UNi₂P₂ in No. 139 was studied in the Hubbard-I limit (on PBEsol, with multiplets scaled as the lanthanides' are), where its valency of the f-element ion within the Hubbard-I approximation equals 4 and its VB → f electron transfer energy in the Hubbard-I limit equals 0.2 eV.